[TASK] O vacancy with added H near the amorphous ZrO2/amorphous Al2O3 interface, z = 5.2 Å into amorphous Al2O3, with z = 0 at interface 1 (remark: one site in one model; shallow levels aren't counted; the passivant doesn't stay bonded at the defect; a nearby site is lower; a lower state of another sort isn't counted; includes a wider rearrangement of the stack; its depth differs with its charge): stable charge with the Fermi level at the VBM of amorphous ZrO2 = 3 e, stable charge with the Fermi level at the CBM of amorphous ZrO2 = -1 e